DFT results

interstitial fluorine in an m-HfO2(010) stack contacted on both sides by TiN(001) electrodes (2.0 Å from the electrode's outer plane at interface 1, 9.4×10¹³ per cm²) was studied in DFT-HSE06 (remark: one site in one model; the defect moves or rebonds away from this site; includes another atom's leaving its site; includes a wider rearrangement of the stack; only its sign was checked against measurements), where its change in the barrier to electrons at the gate electrode (positive when the effective work function goes up) equals 0.38 eV.
Within DFT-PBEsol, interstitial F in a TiN(001)/m-ZrO2(010)/TiN(001) stack with an excess of 5.5 O per nm² (2.1 Å from the electrode's outer plane at interface 1, 9.2×10¹³ per cm²) (remark: one site in one model; includes a wider rearrangement of the stack; only its sign was checked against measurements) is found to have a change in the barrier to electrons at the gate electrode (positive when the effective work function goes up) of 0.03 eV.